transition-state theory on rev-vdW-DF2//r2SCAN+rVV10 predicts that Mo(CO)6 adsorbed on θ-TaN(0001), with a full layer of NH in the places of the next N (0.89 nm² cell, gas at 10 Pa) (remark: not checked against measurements; its electronic state is in doubt) has a log10 of the equilibrium fractional coverage by the intact molecule, ignoring reactions (250 °C) of -10.0.

transition-state theory on optB88-vdW//r2SCAN+rVV10 gives the reaction Ru(PhEt)(Et-chd) → Ru(PhEt)* + Et-chd (Ru(PhEt)(Et-chd) = (1-ethyl-1,4-cyclohexadiene)(ethylbenzene)ruthenium) on a-WO<sub>3</sub> with 4.1 OH/nm² (W native oxide model) (supercell area 1.46 nm², p<sub>gas</sub> = 10 Pa) (remark: r2SCAN+rVV10 missed its lab check on sticking probabilities; a lower path may exist; an electron probably moves on adsorption; an upper limit; crowded by its periodic images; from a constrained structure, not a true saddle; its electronic state is in doubt; one patch of a glass that a learned potential made; the adsorbed molecule is an ion; with estimated vibrations) a log10 of the net rate per site in s⁻¹, ignoring competing reactions (150 °C) of 0.8, a log10 of the net rate per site in s⁻¹, ignoring competing reactions (250 °C) of 2.1, a log10 of the net rate per site in s⁻¹, ignoring competing reactions (350 °C) of 1.6 and a log10 of the net rate per site in s⁻¹, ignoring competing reactions (450 °C) of 1.1.

r2SCAN+rVV10 predicts that the reaction Ru(tmm)(CO)3 → C7H5O3Ru* + H* (by C-H scission; Ru(tmm)(CO)3 = tricarbonyl(trimethylenemethane)ruthenium) at a full inhibitor layer of butylsilane (bound by SiH3(nBu) → SiC4H10* + H2; 6.3 per nm²) on clean Ru(0001) surface (in-plane cell area 1.57 nm²) (remark: not checked against measurements; a surface atom is drawn up, over an unknown barrier; from a constrained structure, not a true saddle; the reference layer relaxed to a lower form) has a transition-state energy (relative to the separated reactants) of 8.16 eV, an activation barrier (from the adsorbed state) of 8.55 eV and a shift of the transition-state energy by the inhibitor (inhibited less uninhibited surface, each at its best site) of 11.79 eV.

transition-state theory on optB88-vdW//r2SCAN+rVV10 predicts that the reaction Ru(EtCp)2 → Ru(EtCp)* + EtCp* (Ru(EtCp)2 = bis(ethylcyclopentadienyl)ruthenium) at a full inhibitor layer of 1,2,4-triazole (bound by triazole → C2H2N3* + ½ H2; 5.4 per nm²) on clean Cu(111) surface (supercell area 1.48 nm², p<sub>gas</sub> = 10 Pa) (remark: not checked against measurements; a lower path may exist; from a constrained structure, not a true saddle; the inhibitors move aside, over an unknown barrier; with estimated vibrations) has a log10 of the rate constant of the reaction from the adsorbed state in s⁻¹ (250 °C) of -42.3.

r2SCAN+rVV10 gives MoCl5 adsorbed on a full inhibitor layer of (dimethylamino)trimethylsilane (bound by SiMe3(NMe2) → SiC5H14N* + H*; 2.7 per nm²) on clean (111) face of CoSi<sub>2</sub> exposing a Si-Co-Si triple layer (in-plane cell area 1.10 nm²) (remark: the adsorbed precursor is ionized, so this holds only at about one per cell) a shortest distance from the molecule's Cl to an inhibitor's H of 2.74 Å, a height of the precursor's Mo above the undisturbed layer's top heavy atom of 1.7 Å and a net Bader charge of the adsorbed molecule of -0.57 e.

transition-state theory on r2SCAN+rVV10 predicts that the reaction F* + Hf(NEtMe)4 → NEtMe* + HfF(NEtMe)3 (Hf(NEtMe)4 = tetrakis(ethylmethylamido)hafnium) on TiN(111) with F adsorbed at full coverage in the would-be N positions of the next layer (supercell area 0.93 nm², p<sub>gas</sub> = 10 Pa) (remark: not checked against measurements) has a Arrhenius activation energy of desorption of the gaseous product (250 °C) of 0.69 eV, a log10 of the prefactor of desorption of the gaseous product in s⁻¹ (250 °C) of 18.2 and a log10 of the rate constant of desorption of the gaseous product in s⁻¹ (250 °C) of 11.6.

HSE06-D3(BJ)//r2SCAN+rVV10 gives the reaction O-H* + HfCl4 → O-HfCl3* + HCl at a full inhibitor layer of 1,2,4-triazole (bound by triazole + OH* → C2H2N3* + H2O; 4.2 per nm²) on a-HfO<sub>2</sub> with an OH site density of 6.7 sites/nm² (in-plane cell area 1.19 nm²) (remark: not checked against measurements; from a constrained structure, not a true saddle; one patch of a glass that a learned potential made) a transition-state energy (relative to the separated reactants) of 1.29 eV, an activation barrier (from the adsorbed state) of 2.81 eV and a shift of the transition-state energy by the inhibitor (inhibited less uninhibited surface, each at its best site) of 3.06 eV.

optB88-vdW//r2SCAN+rVV10 gives the reaction O-H* + MoO2Cl2 → O-MoO2Cl* + HCl at a full inhibitor layer of pyridine (bound by pyridine → C5H4N* + H*; 2.0 per nm²), less one molecule per cell, on native oxide of molybdenum, modeled as amorphous MoO<sub>3</sub> with 4.1 OH per nm² (in-plane cell area 1.46 nm²) (remark: not checked against measurements; a lower path may exist; from a constrained structure, not a true saddle; one patch of a glass that a learned potential made; the constraint may raise the top) a transition-state energy (relative to the separated reactants) of -0.10 eV and a shift of the transition-state energy by the inhibitor (inhibited less uninhibited surface, each at its best site) of -0.10 eV.

transition-state theory on ωB97M-V//r2SCAN+rVV10 predicts that the reaction Ge-H* + Si2H6 → Ge-SiH2(SiH3)* + H2 on Ge(100)-(2×1), with one H on each dimer atom (1.28 nm² cell, gas at 10 Pa) (remark: r2SCAN+rVV10 missed its lab check on sticking probabilities; other bonds change too) has a Arrhenius activation energy of the reaction from the adsorbed state (250 °C) of 2.28 eV, a log10 of the rate constant of the reaction from the adsorbed state in s⁻¹ (250 °C) of -8.8, a log10 of the reverse rate constant in s⁻¹ (250 °C) of -11.1 and a log10 of the reaction probability per collision (250 °C) of -20.5.

rev-vdW-DF2//r2SCAN+rVV10 gives the reaction SiMe3(NMe2) → SiMe3* + NMe2* (SiMe3(NMe2) = (dimethylamino)trimethylsilane) on clean Rh(111) surface (in-plane cell area 0.99 nm²) (remark: not checked against measurements; its electronic state is in doubt; r2SCAN+rVV10's magnetism here may be an artefact) a reaction energy (from the separated reactants to the adsorbed products) of -1.50 eV.

HSE06-D3(BJ)//r2SCAN+rVV10 gives the reaction RuH(dmpd)* + H2 → RuH2* + Hdmpd on Si(100)-(2×1), with one H on each dimer atom, carrying the product of Si-H* + Ru(dmpd)2 → Si-Ru(dmpd)* + Hdmpd (with further changes of bonds) (in-plane cell area 1.18 nm²) (remark: not checked against measurements; a higher saddle may lie on the way; other bonds change too; the precursor's own reaction is doubtful) a transition-state energy (relative to the separated reactants) of 0.96 eV.

r2SCAN+rVV10 gives the reaction O-H* + HfCl4 → O-HfCl3* + HCl on Si<sub>0.5</sub>Ge<sub>0.5</sub>(100) surface with each dimer's Si bearing OH and its Ge bearing H, on alternate sides of the dimer row (in-plane cell area 1.22 nm²) (remark: one random arrangement of the alloy) a H-Cl distance at the transition state (a bond that the reaction forms) of 1.43 Å, a Hf-O distance at the transition state (a bond that the reaction forms) of 1.99 Å, a O-H distance at the transition state (a bond that the reaction breaks) of 1.40 Å, a Hf-Cl distance at the transition state (a bond that the reaction breaks) of 2.72 Å, a lower bound on the transition state's imaginary frequency of 447 cm-1 and a zero-point correction to the transition-state energy (relative to the separated reactants) of -0.11 eV.

r2SCAN+rVV10 predicts that the reaction O-[C6H12BO2]* + MoO2Cl2 → O-MoO2Cl* + [C6H12BO2]Cl at a full inhibitor layer of pinacolborane (bound by HBpin + H* → BC6H12O2* + H2; 2.7 per nm²) on amorphous Al2O3 with 7.2 OH per nm² (1.11 nm² cell) (remark: an unconfirmed saddle; one patch of a glass that a learned potential made; the slab has a lower form) has a Bader charge of the reacting O atom at the transition state of -1.27 e, a Bader charge of the reacting B atom at the transition state of 2.32 e, a Bader charge of the reacting Mo atom at the transition state of 2.57 e and a Bader charge of the reacting Cl atom at the transition state of -0.73 e.

transition-state theory on ωB97M-V//r2SCAN+rVV10 predicts that dicobalt hexacarbonyl tert-butylacetylene adsorbed on amorphous Si3N4 with 4.3 NH2 and 4.3 NH per nm² (1.16 nm² cell) (remark: not checked against measurements; a lower, reacted state exists; its electronic state is in doubt; one patch of a glass that a learned potential made; the slab has a lower form) has a Arrhenius activation energy of molecular desorption (250 °C) of 0.91 eV, a log10 of the rate constant of molecular desorption in s⁻¹ (150 °C) of 7.9, a log10 of the rate constant of molecular desorption in s⁻¹ (250 °C) of 10.0, a log10 of the rate constant of molecular desorption in s⁻¹ (350 °C) of 11.4 and a log10 of the rate constant of molecular desorption in s⁻¹ (450 °C) of 12.4.

transition-state theory on r2SCAN+rVV10 predicts that the reaction Ru(acac)2(CO)2 → Ru(acac)2(CO)* + CO (Ru(acac)2(CO)2 = bis(acetylacetonato)dicarbonylruthenium) on hydroxylated monoclinic ZrO<sub>2</sub>(-111) with 4.5 bridging OH nm⁻² (supercell area 1.33 nm², p<sub>gas</sub> = 10 Pa) (remark: this method missed its lab check on sticking probabilities; crowded by its periodic images; includes a rearrangement of the surface; the adsorbed molecule has a nearly broken bond; with estimated vibrations) has a log10 of the net rate per site in s⁻¹, ignoring competing reactions (150 °C) of -19.3, a log10 of the net rate per site in s⁻¹, ignoring competing reactions (250 °C) of -13.0, a log10 of the net rate per site in s⁻¹, ignoring competing reactions (350 °C) of -9.7 and a log10 of the net rate per site in s⁻¹, ignoring competing reactions (450 °C) of -8.7.

transition-state theory on r2SCAN+rVV10 gives the reaction [C4H9S]* + Hf(NMe2)4 → NMe2* + [C4H9S]Hf(NMe2)3 (Hf(NMe2)4 = tetrakis(dimethylamido)hafnium) at a full inhibitor layer of butanethiol (bound by BuSH → C4H9S* + H*; 4.4 per nm²) on bare NiSi(010), in the setting Pnma, whose b is the shortest axis (1.13 nm² cell, gas at 10 Pa) (remark: not checked against measurements; crowded by its periodic images; from a constrained structure, not a true saddle; the slab has a lower form; with estimated vibrations) a log10 of the prefactor of the reaction from the adsorbed state in s⁻¹ (250 °C) of 8.2 and a log10 of the rate constant of the reaction from the adsorbed state in s⁻¹ (250 °C) of -31.6.

transition-state theory on ωB97M-V//r2SCAN+rVV10 gives tetrakis(dimethylamido)hafnium adsorbed on a full inhibitor layer of (dimethylamino)trimethylsilane (bound by SiMe3(NMe2) + H* → SiC3H9* + C2H7N; 2.5 per nm²) on amorphous Si<sub>2</sub>N<sub>2</sub>O surface terminated with 1.7 NH<sub>2</sub>, 3.4 OH and 3.4 NH groups per nm² (supercell area 1.18 nm², p<sub>gas</sub> = 10 Pa) (remark: not checked against measurements; one patch of a glass that a learned potential made; the slab has a lower form; with estimated vibrations) a log10 of the equilibrium fractional coverage by the intact molecule, ignoring reactions (250 °C) of -8.0.

ωB97M-V//r2SCAN+rVV10 predicts that the reaction Ru(tmm)(CO)3 → RuC7H6O3* (in which the surface's O-H bond parts; Ru(tmm)(CO)3 = tricarbonyl(trimethylenemethane)ruthenium) at a full inhibitor layer of butanethiol (bound by BuSH + OH* → C4H9S* + H2O; 5.8 per nm²), less one molecule per cell, on hydroxylated hexagonal La<sub>2</sub>O<sub>3</sub>(0001) (10.0 OH/nm²) (in-plane cell area 1.20 nm²) (remark: not checked against measurements; a higher saddle may lie on the way; an unconfirmed saddle; the slab has a lower form; the surface has many forms, and lower ones may exist) has a transition-state energy (relative to the separated reactants) of 1.71 eV, an activation barrier (from the adsorbed state) of 2.39 eV and a shift of the transition-state energy by the inhibitor (inhibited less uninhibited surface, each at its best site) of 1.71 eV.

transition-state theory on rev-vdW-DF2//r2SCAN+rVV10 gives tetrakis(ethylmethylamido)hafnium adsorbed on OH-terminated wurtzite ZnO(0001) with a bridging hydroxyl density of 5.6 nm⁻² (in-plane cell area 1.08 nm²) (remark: not checked against measurements; includes a rearrangement of the surface; the polar slab has an unscreened field) a Arrhenius activation energy of molecular desorption (250 °C) of 2.62 eV, a log10 of the rate constant of molecular desorption in s⁻¹ (150 °C) of -6.3, a log10 of the rate constant of molecular desorption in s⁻¹ (250 °C) of -0.3, a log10 of the rate constant of molecular desorption in s⁻¹ (350 °C) of 3.7 and a log10 of the rate constant of molecular desorption in s⁻¹ (450 °C) of 6.6.

transition-state theory on rev-vdW-DF2//r2SCAN+rVV10 predicts that the reaction Ru(EtCp)2 → C14H17Ru* + H* (by C-H scission, on the surface's metal atoms; Ru(EtCp)2 = bis(ethylcyclopentadienyl)ruthenium) at a full inhibitor layer of butanethiol (bound by BuSH → C4H9S* + ½ H2; 5.3 per nm²) on O-precovered W(110) (θ = 0.5 ML, threefold hollows, 2×1 structure) (supercell area 1.70 nm², p<sub>gas</sub> = 10 Pa) (remark: not checked against measurements; from a constrained structure, not a true saddle; with estimated vibrations) has a Arrhenius activation energy of the reaction from the adsorbed state (250 °C) of 6.76 eV, a log10 of the rate constant of the reaction from the adsorbed state in s⁻¹ (250 °C) of -51.6 and a log10 of the reaction probability per collision (250 °C) of -65.8.

optB88-vdW//r2SCAN+rVV10 gives tetrakis(dimethylamido)hafnium adsorbed on a full inhibitor layer of butanethiol (bound by BuSH → C4H9S* + ½ H2; 6.5 per nm²) on bare NiAl(110) surface (in-plane cell area 0.92 nm²) (remark: not checked against measurements; crowded by its periodic images) a molecular adsorption energy (negative if bound) of -0.87 eV.

transition-state theory on optB88-vdW//r2SCAN+rVV10 predicts that the reaction O-[C3H9Si]* + Al(iBu)3 → O-Al(iBu)2* + [C3H9Si]iBu (Al(iBu)3 = triisobutylaluminium) at a full inhibitor layer of (dimethylamino)trimethylsilane (bound by SiMe3(NMe2) + H* → SiC3H9* + C2H7N; 0.7 per nm²) on methylated amorphous SiO2 (a model of SiOCH), with 2.8 Si-CH3 and 1.4 OH per nm² (1.45 nm² cell, gas at 10 Pa) (remark: not checked against measurements; one patch of a glass that a learned potential made; the slab may have a lower form; with estimated vibrations) has a log10 of the net rate per site in s⁻¹, ignoring competing reactions (150 °C) of -13.8, a log10 of the net rate per site in s⁻¹, ignoring competing reactions (250 °C) of -11.9 and a log10 of the net rate per site in s⁻¹, ignoring competing reactions (350 °C) of -10.6.

transition-state theory on HSE06-D3(BJ)//r2SCAN+rVV10 predicts that the reaction O-[C3H9Si]* + TiCl4 → O-TiCl3* + [C3H9Si]Cl at a full inhibitor layer of (dimethylamino)trimethylsilane (bound by SiMe3(NMe2) + H* → SiC3H9* + C2H7N; 3.4 per nm²) on a-TiO<sub>2</sub> with an OH site density of 4.1 sites/nm² (supercell area 1.46 nm², p<sub>gas</sub> = 10 Pa) (remark: not checked against measurements; one patch of a glass that a learned potential made; with estimated vibrations) has a Arrhenius activation energy of the reaction from the adsorbed state (250 °C) of 1.45 eV, a log10 of the rate constant of the reaction from the adsorbed state in s⁻¹ (250 °C) of -0.9, a log10 of the reverse rate constant in s⁻¹ (250 °C) of 0.4 and a log10 of the reaction probability per collision (250 °C) of -7.1.

transition-state theory on rev-vdW-DF2//r2SCAN+rVV10 gives the reaction O-H* + MoO2Cl2 → O-MoO2Cl* + HCl at a full inhibitor layer of aniline (bound by aniline + OH* → C6H6N* + H2O; 3.6 per nm²) on native oxide of Co metal (wurtzite CoO(0001) model, 5.7 bridging OH groups per nm²) (supercell area 1.40 nm², p<sub>gas</sub> = 10 Pa) (remark: not checked against measurements; this method nearly closes the oxide's gap; with estimated vibrations) a log10 of the net rate per site in s⁻¹, ignoring competing reactions (250 °C) of 4.2, a log10 of the net rate per site in s⁻¹, ignoring competing reactions (400 °C) of 4.2 and a log10 of the net rate per site in s⁻¹, ignoring competing reactions (550 °C) of 4.1.

transition-state theory on optB88-vdW//r2SCAN+rVV10 gives the reaction [C2H3O2]* + Ru(tmm)(CO)3 → [C2H3O2]Ru(tmm)(CO)2* + CO (Ru(tmm)(CO)3 = tricarbonyl(trimethylenemethane)ruthenium) at a full inhibitor layer of acetic acid (bound by AcOH → C2H3O2* + ½ H2; 7.2 per nm²) on clean Pt(111) surface (supercell area 1.67 nm², p<sub>gas</sub> = 10 Pa) (remark: not checked against measurements; an unconfirmed saddle; with estimated vibrations) a Arrhenius activation energy of the reaction from the adsorbed state (250 °C) of 1.84 eV, a log10 of the rate constant of the reaction from the adsorbed state in s⁻¹ (250 °C) of -6.0, a log10 of the reverse rate constant in s⁻¹ (250 °C) of 7.5 and a log10 of the reaction probability per collision (250 °C) of -20.4.

transition-state theory on rev-vdW-DF2//r2SCAN+rVV10 predicts that H2 adsorbed on a full inhibitor layer of ethanol (bound by EtOH → C2H5O* + ½ H2; 5.4 per nm²) on clean Co(0001) surface (supercell area 1.47 nm², p<sub>gas</sub> = 10 Pa) (remark: r2SCAN+rVV10 missed its lab check on layers' densities and losses; a bond of the adsorbed molecule is much longer than in the gas) has a log10 of the equilibrium fractional coverage by the intact molecule, ignoring reactions (250 °C) of -10.6.

transition-state theory on HSE06-D3(BJ)//r2SCAN+rVV10 gives the reaction O-H* + Ru(EtCp)2 → O-Ru(EtCp)* + EtCpH (Ru(EtCp)2 = bis(ethylcyclopentadienyl)ruthenium) at a full inhibitor layer of aniline (bound by aniline + OH* → C6H6N* + H2O; 4.3 per nm²) on a-InGaZnO<sub>4</sub> with an OH site density of 6.9 sites/nm² (supercell area 1.16 nm², p<sub>gas</sub> = 10 Pa) (remark: not checked against measurements; a higher saddle may lie on the way; one patch of a glass that a learned potential made; the slab has a lower form; with estimated vibrations) a log10 of the net rate per site in s⁻¹, ignoring competing reactions (150 °C) of -43.1, a log10 of the net rate per site in s⁻¹, ignoring competing reactions (250 °C) of -35.2 and a log10 of the net rate per site in s⁻¹, ignoring competing reactions (350 °C) of -29.8.

transition-state theory on r2SCAN+rVV10 gives the reaction MoCl5 → MoCl4* + Cl* at a full inhibitor layer of aniline (bound by aniline → C6H6N* + ½ H2; 3.9 per nm²), less one molecule per cell, on O-precovered Mo(110) (θ = 0.5 ML, threefold hollows, 2×1 structure) (supercell area 1.82 nm², p<sub>gas</sub> = 10 Pa) (remark: not checked against measurements; the adsorbed precursor is ionized, so this holds only at about one per cell; the product can fall back, so it assumes a further step that takes 1 s; with estimated vibrations) a log10 of the net rate per site in s⁻¹, ignoring competing reactions (250 °C) of 4.1, a log10 of the net rate per site in s⁻¹, ignoring competing reactions (400 °C) of 1.8 and a log10 of the net rate per site in s⁻¹, ignoring competing reactions (550 °C) of -1.1.

transition-state theory on rev-vdW-DF2//r2SCAN+rVV10 gives the reaction Ru(tmm)(CO)3 → Ru(tmm)(CO)2* + CO (Ru(tmm)(CO)3 = tricarbonyl(trimethylenemethane)ruthenium) at a full inhibitor layer of (dimethylamino)trimethylsilane (bound by SiMe3(NMe2) + H* → SiC3H9* + C2H7N; 2.3 per nm²) on hydroxylated rutile SnO2(110), with 4.7 terminal OH and 4.7 bridging OH per nm² (1.29 nm² cell, gas at 10 Pa) (remark: not checked against measurements; from a constrained structure, not a true saddle; sensitive to the slab's thickness; the final products' energy is unknown; with estimated vibrations) a log10 of the net rate per site in s⁻¹, ignoring competing reactions (150 °C) of -49.7, a log10 of the net rate per site in s⁻¹, ignoring competing reactions (250 °C) of -40.1 and a log10 of the net rate per site in s⁻¹, ignoring competing reactions (350 °C) of -33.6.

transition-state theory on optB88-vdW//r2SCAN+rVV10 (no better than guessing on published processes) predicts that the initial uptake of WF6 with no inhibitor on clean W(110) compared with amorphous HfO<sub>2</sub> with an OH density of 6.7 nm⁻² (precursor supplied at 10 Pa) (remark: r2SCAN+rVV10 missed its lab check on sticking probabilities; first steps on ideal surfaces, not a film's selectivity; one patch of a glass that a learned potential made; this approach missed its lab check on selectivity; uptake on HfO2 may be too high) has a log10 of the uptake rate on W(110) over that on HfO2 (250 °C) of 0.0, a log10 of the uptake rate on W(110) over that on HfO2 (400 °C) of 0.0 and a log10 of the uptake rate on W(110) over that on HfO2 (550 °C) of 0.0.

optB88-vdW//r2SCAN+rVV10 gives HfCl4 adsorbed on a full inhibitor layer of aniline (bound by aniline → aniline*; 1.3 per nm²), less one molecule per cell, on clean Ir(111) surface (in-plane cell area 1.59 nm²) (remark: not checked against measurements; a better pose may have been missed) a molecular adsorption energy (negative if bound) of -2.03 eV.

transition-state theory on rev-vdW-DF2//r2SCAN+rVV10 predicts that the reaction Ru(chd)(CO)2* + H2 → Ru(chd)(CO)2(H2) (which leaves the surface) on AlN(0001), with NH2 on three in four of the top Al atoms and NH3 on the rest, carrying the product of Ru(chd)(CO)3 → Ru(chd)(CO)2* + CO (supercell area 1.00 nm², p<sub>gas</sub> = 10 Pa) (remark: not checked against measurements; a barrierless path may exist; the polar slab has an unscreened field; the surface rearranged as it relaxed) has a Arrhenius activation energy of the reaction from the adsorbed state (250 °C) of 0.49 eV, a log10 of the rate constant of the reaction from the adsorbed state in s⁻¹ (250 °C) of 10.7, a log10 of the reverse rate constant in s⁻¹ (250 °C) of 11.7 and a log10 of the reaction probability per collision (250 °C) of -2.6.